Relaxed structures from a DFT study of interstitial S at the 1/2⟨110⟩ 60° dislocation in Pt (Fm-3m)

They can include metastable forms and reference structures, such as a clean host or a free molecule. Learned potentials proposed many of the starting structures, and made any amorphous part.

The defect in the dipole's cell (Pt630S), relaxed in PBEsol with the first 414 atoms held:
631
Lattice="42.2779 0 -0.6929 1.1936 27.1104 0.6847 0 0 8.3149" pbc="T T T"
Pt 19.886 1.14 -0.294
Pt 40.86 10.074 -0.264
Pt 42.398 12.442 -0.335
Pt 14.929 1.365 -0.198
Pt 23.306 5.441 -0.23
Pt 25.012 7.633 -0.173
Pt 39.349 7.726 -0.17
Pt 36.134 9.88 -0.16
Pt 37.696 12.225 -0.211
Pt 41.211 3.319 -0.053
Pt 37.839 5.403 -0.083
Pt 29.799 7.508 -0.136
Pt 34.577 7.553 -0.115
Pt 31.403 9.778 -0.118
Pt 26.667 9.852 -0.117
Pt 23.578 12.271 -0.046
Pt 20.491 14.74 0.061
Pt 22.11 16.962 0.119
Pt 6.497 8.136 0.16
Pt 19.104 19.406 0.208
Pt 20.867 21.591 0.25
Pt 3.283 10.302 0.276
Pt 1.832 7.935 0.397
Pt 19.376 26.111 0.375
Pt 3.902 3.552 0.641
Pt 0.425 5.613 0.55
Pt 2.385 1.282 0.67
Pt 5.384 5.79 0.67
Pt 7.409 1.505 0.841
Pt 17.409 1.259 1.143
Pt 40.049 12.33 1.115
Pt 41.607 14.702 1.062
Pt 12.444 1.446 1.191
Pt 19.124 3.394 1.151
Pt 9.064 3.68 1.159
Pt 25.738 5.352 1.16
Pt 20.866 5.542 1.173
Pt 15.929 5.752 1.247
Pt 27.405 7.556 1.227
Pt 22.625 7.728 1.214
Pt 41.734 7.829 1.162
Pt 38.498 9.97 1.181
Pt 14.135 3.605 1.255
Pt 35.419 5.313 1.308
Pt 40.266 5.507 1.277
Pt 10.762 5.854 1.346
Pt 32.19 7.507 1.269
Pt 36.963 7.631 1.253
Pt 17.899 7.949 1.26
Pt 13.284 8.148 1.343
Pt 29.034 9.793 1.27
Pt 33.769 9.811 1.255
Pt 24.306 9.941 1.27
Pt 19.616 10.17 1.302
Pt 25.925 12.167 1.324
Pt 42.171 1.156 1.377
Pt 38.747 3.204 1.353
Pt 8.763 8.133 1.436
Pt 14.958 10.408 1.369
Pt 21.236 12.392 1.36
Pt 16.558 12.638 1.411
Pt 22.828 14.614 1.423
Pt 2.049 26.11 1.411
Pt 7.009 26.345 1.436
Pt 10.299 10.499 1.458
Pt 11.866 12.784 1.473
Pt 18.149 14.861 1.467
Pt 13.451 15.044 1.499
Pt 8.742 15.061 1.545
Pt 19.773 17.083 1.526
Pt 15.062 17.283 1.539
Pt 10.327 17.362 1.539
Pt 7.154 19.589 1.536
Pt 3.893 21.74 1.505
Pt 8.726 21.892 1.52
Pt 5.439 24.047 1.453
Pt 5.625 10.413 1.583
Pt 7.17 12.741 1.56
Pt 4.032 14.919 1.631
Pt 5.595 17.263 1.58
Pt 2.381 19.417 1.591
Pt 16.719 19.502 1.596
Pt 11.931 19.631 1.558
Pt 13.566 21.857 1.617
Pt 10.327 24.161 1.561
Pt 4.186 8.041 1.68
Pt 0.937 10.184 1.742
Pt 2.468 12.557 1.679
Pt 0.869 17.07 1.684
Pt 18.426 21.693 1.653
Pt 20.14 23.853 1.695
Pt 15.229 24.049 1.711
Pt 11.971 26.372 1.709
Pt 16.908 26.219 1.792
Pt 2.878 5.714 1.933
Pt 1.406 3.435 2.005
Pt 4.893 1.414 2.082
Pt 6.46 3.672 2.175
Pt 42.398 12.442 2.437
Pt 19.886 1.14 2.478
Pt 9.943 1.492 2.474
Pt 21.594 3.28 2.498
Pt 23.306 5.441 2.541
Pt 40.859 10.074 2.507
Pt 14.929 1.365 2.573
Pt 16.637 3.508 2.587
Pt 18.411 5.65 2.59
Pt 8.079 5.824 2.644
Pt 29.799 7.508 2.636
Pt 25.012 7.633 2.599
Pt 39.349 7.726 2.602
Pt 20.252 7.835 2.617
Pt 36.134 9.88 2.612
Pt 37.696 12.225 2.561
Pt 41.211 3.319 2.719
Pt 11.615 3.668 2.662
Pt 37.839 5.403 2.688
Pt 13.394 5.828 2.683
Pt 34.577 7.553 2.657
Pt 15.576 8.061 2.684
Pt 31.403 9.778 2.654
Pt 26.667 9.852 2.654
Pt 21.955 10.049 2.667
Pt 17.285 10.295 2.717
Pt 23.578 12.271 2.726
Pt 11.017 8.177 2.773
Pt 12.629 10.482 2.798
Pt 18.898 12.518 2.77
Pt 14.214 12.732 2.826
Pt 20.491 14.74 2.833
Pt 2.986 23.939 2.84
Pt 4.534 26.236 2.789
Pt 6.497 8.136 2.932
Pt 7.97 10.47 2.898
Pt 9.519 12.784 2.899
Pt 15.803 14.967 2.87
Pt 11.096 15.078 2.904
Pt 22.11 16.962 2.891
Pt 17.423 17.193 2.923
Pt 7.96 17.331 2.938
Pt 12.695 17.344 2.923
Pt 4.767 19.512 2.939
Pt 9.541 19.634 2.925
Pt 1.466 21.637 2.916
Pt 6.312 21.83 2.886
Pt 11.142 21.902 2.95
Pt 7.883 24.131 2.87
Pt 9.486 26.403 2.935
Pt 3.283 10.302 3.048
Pt 4.817 12.664 3.001
Pt 6.387 15.004 2.968
Pt 3.231 17.173 3.01
Pt 19.104 19.406 2.98
Pt 14.325 19.58 2.967
Pt 20.867 21.591 3.021
Pt 15.994 21.783 3.035
Pt 12.779 24.121 3.044
Pt 1.679 14.814 3.077
Pt 17.681 23.958 3.103
Pt 19.376 26.111 3.147
Pt 1.832 7.935 3.169
Pt 14.443 26.308 3.173
Pt 0.425 5.613 3.322
Pt 2.385 1.282 3.441
Pt 3.902 3.552 3.412
Pt 5.385 5.79 3.442
Pt 7.409 1.505 3.613
Pt 41.607 14.702 3.833
Pt 17.409 1.259 3.915
Pt 19.124 3.394 3.923
Pt 9.064 3.68 3.931
Pt 25.738 5.352 3.931
Pt 20.866 5.543 3.944
Pt 41.734 7.829 3.933
Pt 40.049 12.33 3.886
Pt 12.444 1.446 3.963
Pt 14.135 3.605 4.027
Pt 40.266 5.507 4.048
Pt 15.929 5.752 4.018
Pt 32.19 7.507 4.04
Pt 27.405 7.556 3.998
Pt 36.963 7.631 4.025
Pt 22.625 7.728 3.986
Pt 17.9 7.949 4.032
Pt 29.034 9.793 4.042
Pt 33.769 9.811 4.026
Pt 24.306 9.941 4.042
Pt 38.498 9.97 3.953
Pt 42.171 1.156 4.149
Pt 38.747 3.204 4.125
Pt 35.419 5.313 4.079
Pt 10.763 5.854 4.118
Pt 13.284 8.148 4.114
Pt 19.616 10.17 4.074
Pt 14.958 10.408 4.14
Pt 25.925 12.167 4.095
Pt 21.236 12.392 4.132
Pt 8.763 8.133 4.208
Pt 10.299 10.499 4.23
Pt 16.558 12.638 4.183
Pt 11.866 12.784 4.245
Pt 22.828 14.614 4.195
Pt 18.149 14.861 4.239
Pt 5.439 24.047 4.225
Pt 2.049 26.11 4.182
Pt 7.009 26.345 4.208
Pt 7.17 12.741 4.331
Pt 13.451 15.044 4.271
Pt 8.742 15.061 4.316
Pt 19.773 17.083 4.298
Pt 15.062 17.283 4.311
Pt 10.327 17.362 4.311
Pt 7.153 19.589 4.308
Pt 11.931 19.631 4.33
Pt 3.893 21.74 4.277
Pt 8.726 21.892 4.292
Pt 10.327 24.161 4.332
Pt 5.625 10.413 4.355
Pt 2.468 12.557 4.45
Pt 4.032 14.919 4.403
Pt 5.595 17.263 4.352
Pt 2.381 19.417 4.362
Pt 16.719 19.502 4.367
Pt 18.426 21.693 4.425
Pt 13.566 21.857 4.389
Pt 4.186 8.041 4.452
Pt 0.937 10.184 4.514
Pt 0.869 17.07 4.456
Pt 20.14 23.853 4.467
Pt 15.229 24.049 4.482
Pt 11.971 26.372 4.48
Pt 16.908 26.219 4.564
Pt 2.878 5.714 4.705
Pt 1.406 3.435 4.777
Pt 4.894 1.414 4.854
Pt 6.46 3.672 4.947
Pt 19.886 1.14 5.25
Pt 9.943 1.492 5.246
Pt 42.398 12.442 5.208
Pt 14.929 1.365 5.345
Pt 21.594 3.28 5.27
Pt 23.306 5.441 5.313
Pt 40.859 10.074 5.279
Pt 37.696 12.225 5.332
Pt 16.638 3.508 5.359
Pt 11.615 3.668 5.433
Pt 18.412 5.65 5.362
Pt 8.079 5.824 5.416
Pt 29.799 7.508 5.408
Pt 25.012 7.633 5.37
Pt 34.577 7.553 5.428
Pt 39.349 7.726 5.373
Pt 20.252 7.835 5.389
Pt 31.403 9.778 5.425
Pt 26.667 9.852 5.426
Pt 36.134 9.88 5.384
Pt 21.955 10.049 5.439
Pt 41.211 3.319 5.491
Pt 37.839 5.403 5.46
Pt 13.394 5.828 5.455
Pt 15.576 8.061 5.456
Pt 11.017 8.177 5.545
Pt 17.285 10.295 5.489
Pt 23.578 12.271 5.498
Pt 18.898 12.518 5.542
Pt 12.629 10.482 5.569
Pt 14.214 12.732 5.597
Pt 20.491 14.74 5.604
Pt 15.803 14.967 5.641
Pt 2.986 23.939 5.612
Pt 7.883 24.131 5.642
Pt 4.534 26.236 5.56
Pt 6.497 8.136 5.703
Pt 7.97 10.47 5.67
Pt 9.519 12.784 5.67
Pt 6.387 15.004 5.739
Pt 11.096 15.078 5.675
Pt 22.11 16.962 5.663
Pt 17.423 17.193 5.695
Pt 7.96 17.331 5.71
Pt 12.695 17.344 5.695
Pt 4.767 19.512 5.711
Pt 9.541 19.634 5.697
Pt 14.325 19.58 5.739
Pt 1.465 21.637 5.688
Pt 6.312 21.83 5.658
Pt 11.142 21.902 5.722
Pt 9.486 26.403 5.706
Pt 3.283 10.302 5.819
Pt 4.817 12.664 5.772
Pt 1.679 14.814 5.848
Pt 3.231 17.173 5.782
Pt 19.104 19.406 5.751
Pt 20.867 21.591 5.793
Pt 15.994 21.783 5.807
Pt 12.779 24.121 5.815
Pt 1.832 7.935 5.94
Pt 17.68 23.958 5.875
Pt 19.376 26.111 5.919
Pt 14.443 26.308 5.944
Pt 0.425 5.613 6.093
Pt 2.385 1.282 6.213
Pt 3.902 3.552 6.184
Pt 5.385 5.79 6.213
Pt 7.409 1.505 6.384
Pt 41.607 14.702 6.605
Pt 17.409 1.259 6.687
Pt 12.444 1.446 6.735
Pt 19.124 3.394 6.695
Pt 9.064 3.68 6.702
Pt 25.738 5.352 6.703
Pt 20.866 5.543 6.716
Pt 41.734 7.829 6.705
Pt 38.498 9.97 6.725
Pt 40.049 12.33 6.658
Pt 14.135 3.605 6.798
Pt 40.266 5.507 6.82
Pt 15.929 5.752 6.79
Pt 32.19 7.507 6.812
Pt 27.405 7.556 6.77
Pt 36.963 7.631 6.797
Pt 22.625 7.728 6.758
Pt 17.9 7.949 6.803
Pt 29.034 9.793 6.814
Pt 33.769 9.811 6.798
Pt 24.306 9.941 6.814
Pt 19.616 10.17 6.846
Pt 42.171 1.156 6.921
Pt 38.747 3.204 6.897
Pt 35.419 5.313 6.851
Pt 10.762 5.854 6.889
Pt 13.284 8.148 6.886
Pt 14.958 10.408 6.912
Pt 25.925 12.167 6.867
Pt 21.236 12.392 6.904
Pt 8.763 8.133 6.98
Pt 10.299 10.499 7.002
Pt 16.558 12.638 6.954
Pt 11.866 12.784 7.017
Pt 22.828 14.614 6.966
Pt 18.149 14.861 7.011
Pt 13.451 15.044 7.042
Pt 3.893 21.74 7.048
Pt 5.439 24.047 6.996
Pt 2.049 26.11 6.954
Pt 7.009 26.345 6.979
Pt 5.625 10.413 7.126
Pt 7.17 12.741 7.103
Pt 8.742 15.061 7.088
Pt 19.773 17.083 7.07
Pt 5.595 17.263 7.123
Pt 15.062 17.283 7.083
Pt 10.327 17.362 7.083
Pt 2.381 19.417 7.134
Pt 16.719 19.502 7.139
Pt 7.153 19.589 7.08
Pt 11.931 19.631 7.101
Pt 8.726 21.892 7.063
Pt 10.327 24.161 7.104
Pt 4.186 8.041 7.224
Pt 2.468 12.557 7.222
Pt 4.032 14.919 7.174
Pt 0.869 17.07 7.227
Pt 18.426 21.693 7.196
Pt 13.566 21.857 7.16
Pt 20.14 23.853 7.239
Pt 0.937 10.184 7.286
Pt 15.229 24.049 7.254
Pt 16.908 26.219 7.336
Pt 11.971 26.372 7.252
Pt 1.406 3.435 7.549
Pt 2.878 5.714 7.477
Pt 4.893 1.414 7.625
Pt 6.46 3.672 7.718
Pt 9.943 1.492 8.018
Pt 21.594 3.28 8.042
Pt 16.637 3.508 8.131
Pt 18.411 5.65 8.134
Pt 11.615 3.668 8.205
Pt 8.079 5.824 8.187
Pt 13.393 5.828 8.227
Pt 20.252 7.835 8.16
Pt 15.576 8.061 8.227
Pt 21.955 10.049 8.211
Pt 11.017 8.177 8.317
Pt 17.285 10.295 8.261
Pt 12.629 10.482 8.341
Pt 18.898 12.518 8.314
Pt 4.533 26.236 8.332
Pt 7.97 10.47 8.442
Pt 14.214 12.732 8.369
Pt 9.519 12.784 8.442
Pt 15.803 14.967 8.413
Pt 11.096 15.078 8.447
Pt 6.312 21.83 8.429
Pt 2.986 23.939 8.384
Pt 7.883 24.131 8.414
Pt 4.817 12.664 8.544
Pt 6.387 15.004 8.511
Pt 17.423 17.193 8.467
Pt 7.96 17.331 8.482
Pt 12.695 17.344 8.467
Pt 4.767 19.512 8.483
Pt 9.541 19.634 8.468
Pt 14.325 19.58 8.511
Pt 1.465 21.637 8.46
Pt 11.142 21.902 8.493
Pt 9.485 26.403 8.478
Pt 1.679 14.814 8.62
Pt 3.231 17.173 8.554
Pt 15.994 21.783 8.578
Pt 17.68 23.958 8.647
Pt 12.779 24.121 8.587
Pt 14.443 26.308 8.716
Pt 24.832 0.921 -0.355
Pt 26.51 3.081 -0.26
Pt 39.262 14.586 -0.265
Pt 29.773 0.731 -0.19
Pt 28.167 5.272 -0.172
Pt 34.567 14.372 -0.151
Pt 31.398 2.977 -0.097
Pt 33 5.256 -0.089
Pt 28.272 12.084 -0.079
Pt 32.987 12.066 -0.127
Pt 29.856 14.332 -0.061
Pt 31.425 16.589 -0.067
Pt 34.744 0.844 0
Pt 39.702 1.044 0.009
Pt 36.294 3.113 -0.031
Pt 25.166 14.495 0.007
Pt 26.765 16.726 0.044
Pt 28.416 18.966 0.069
Pt 23.797 19.174 0.156
Pt 30.253 21.12 0.187
Pt 25.638 21.376 0.18
Pt 27.528 23.528 0.187
Pt 22.597 23.757 0.273
Pt 29.288 25.668 0.305
Pt 24.322 25.893 0.281
Pt 32.855 23.439 0.634
Pt 34.393 25.69 0.674
Pt 39.381 25.89 0.743
Pt 37.889 23.624 0.792
Pt 42.807 23.825 0.78
Pt 36.469 21.34 0.892
Pt 41.321 21.528 0.867
Pt 22.36 1.031 1.047
Pt 39.907 19.2 1.006
Pt 27.299 0.816 1.075
Pt 24.055 3.181 1.098
Pt 38.446 16.842 1.123
Pt 28.959 3 1.205
Pt 35.345 12.13 1.223
Pt 36.915 14.478 1.181
Pt 35.213 18.992 1.198
Pt 32.247 0.747 1.325
Pt 33.838 3.025 1.339
Pt 30.586 5.236 1.264
Pt 30.628 12.049 1.287
Pt 32.209 14.322 1.284
Pt 33.771 16.612 1.269
Pt 37.219 0.936 1.401
Pt 27.508 14.395 1.361
Pt 29.089 16.621 1.383
Pt 30.7 18.859 1.404
Pt 24.439 16.836 1.47
Pt 26.118 19.071 1.506
Pt 21.46 19.29 1.575
Pt 28.032 21.287 1.583
Pt 23.264 21.488 1.61
Pt 30.097 23.427 1.595
Pt 25.063 23.646 1.615
Pt 26.803 25.779 1.64
Pt 21.844 26.004 1.716
Pt 31.822 25.614 1.883
Pt 35.39 23.532 2.132
Pt 36.885 25.785 2.119
Pt 41.852 25.993 2.12
Pt 33.957 21.29 2.219
Pt 40.349 23.719 2.18
Pt 42.278 19.31 2.331
Pt 38.902 21.429 2.275
Pt 24.829 0.926 2.417
Pt 40.793 16.955 2.439
Pt 26.51 3.083 2.51
Pt 39.262 14.587 2.506
Pt 37.552 19.097 2.468
Pt 29.765 0.745 2.577
Pt 28.167 5.273 2.599
Pt 32.987 12.067 2.646
Pt 34.566 14.38 2.622
Pt 36.108 16.733 2.582
Pt 31.398 2.979 2.676
Pt 36.289 3.108 2.741
Pt 33 5.255 2.683
Pt 28.273 12.086 2.694
Pt 29.856 14.332 2.714
Pt 31.431 16.588 2.718
Pt 32.932 18.922 2.681
Pt 34.724 0.827 2.771
Pt 39.7 1.045 2.779
Pt 25.167 14.494 2.78
Pt 26.761 16.723 2.817
Pt 28.416 18.978 2.842
Pt 31.203 21.264 2.761
Pt 23.804 19.18 2.93
Pt 25.69 21.391 2.976
Pt 27.56 23.542 2.97
Pt 22.597 23.758 3.045
Pt 29.302 25.666 3.067
Pt 24.322 25.896 3.052
Pt 32.777 23.427 3.337
Pt 34.35 25.667 3.447
Pt 39.38 25.891 3.513
Pt 36.48 21.346 3.646
Pt 41.33 21.529 3.638
Pt 37.894 23.628 3.559
Pt 42.809 23.827 3.55
Pt 27.299 0.821 3.845
Pt 22.359 1.032 3.819
Pt 39.909 19.201 3.777
Pt 24.056 3.181 3.871
Pt 38.448 16.841 3.894
Pt 28.959 3.001 3.98
Pt 30.585 5.236 4.036
Pt 35.344 12.133 3.993
Pt 36.917 14.478 3.951
Pt 33.773 16.63 4.033
Pt 35.221 19.001 3.955
Pt 32.242 0.745 4.097
Pt 33.838 3.025 4.11
Pt 30.628 12.053 4.06
Pt 32.211 14.327 4.059
Pt 27.51 14.4 4.134
Pt 30.672 18.94 4.134
Pt 37.222 0.941 4.171
Pt 29.091 16.646 4.153
Pt 24.438 16.835 4.242
Pt 26.131 19.079 4.274
Pt 21.463 19.293 4.345
Pt 28.34 21.311 4.288
Pt 30.133 23.409 4.325
Pt 23.271 21.49 4.378
Pt 25.063 23.655 4.383
Pt 26.805 25.786 4.408
Pt 21.844 26.004 4.488
Pt 31.795 25.622 4.638
Pt 35.427 23.543 4.886
Pt 36.899 25.795 4.886
Pt 41.855 25.995 4.891
Pt 34.052 21.271 4.955
Pt 38.912 21.43 5.04
Pt 40.357 23.722 4.951
Pt 42.278 19.31 5.104
Pt 24.831 0.925 5.188
Pt 40.793 16.955 5.211
Pt 37.556 19.092 5.237
Pt 26.51 3.083 5.284
Pt 39.262 14.586 5.278
Pt 36.111 16.723 5.349
Pt 29.77 0.733 5.355
Pt 31.398 2.976 5.447
Pt 28.167 5.273 5.371
Pt 32.987 12.064 5.417
Pt 34.567 14.375 5.392
Pt 32.933 18.915 5.444
Pt 31.288 21.218 5.426
Pt 34.739 0.84 5.542
Pt 36.293 3.113 5.513
Pt 32.999 5.255 5.454
Pt 28.273 12.089 5.465
Pt 29.857 14.341 5.484
Pt 31.423 16.611 5.485
Pt 39.704 1.046 5.551
Pt 25.167 14.494 5.551
Pt 26.762 16.724 5.586
Pt 28.423 18.981 5.6
Pt 23.804 19.178 5.696
Pt 25.691 21.389 5.702
Pt 27.558 23.536 5.706
Pt 22.597 23.758 5.816
Pt 29.293 25.669 5.829
Pt 24.322 25.896 5.825
Pt 32.863 23.509 6.025
Pt 34.395 25.694 6.215
Pt 37.901 23.63 6.33
Pt 42.811 23.826 6.323
Pt 39.386 25.894 6.285
Pt 36.502 21.337 6.413
Pt 41.324 21.529 6.41
Pt 27.301 0.814 6.617
Pt 22.36 1.031 6.591
Pt 24.056 3.18 6.643
Pt 39.907 19.201 6.551
Pt 36.916 14.475 6.723
Pt 38.446 16.841 6.667
Pt 35.233 18.968 6.716
Pt 28.959 2.997 6.75
Pt 30.585 5.235 6.807
Pt 30.628 12.052 6.83
Pt 35.345 12.128 6.765
Pt 32.209 14.327 6.824
Pt 33.774 16.609 6.795
Pt 32.25 0.744 6.869
Pt 37.227 0.941 6.942
Pt 33.838 3.027 6.882
Pt 27.51 14.397 6.905
Pt 29.09 16.639 6.925
Pt 30.689 18.944 6.905
Pt 24.44 16.837 7.014
Pt 26.12 19.069 7.04
Pt 28.04 21.276 7.012
Pt 21.459 19.29 7.116
Pt 23.261 21.486 7.143
Pt 30.016 23.425 7.099
Pt 25.062 23.646 7.151
Pt 26.804 25.779 7.178
Pt 21.844 26.004 7.26
Pt 31.813 25.605 7.434
S 32.017 21.938 7.456
Pt 35.432 23.538 7.665
Pt 40.353 23.72 7.724
Pt 36.903 25.796 7.661
Pt 41.855 25.993 7.664
Pt 34.107 21.193 7.803
Pt 38.899 21.429 7.819
Pt 42.278 19.31 7.875
Pt 40.793 16.955 7.982
Pt 37.55 19.093 8.017
Pt 36.105 16.724 8.127
Pt 32.942 18.856 8.213
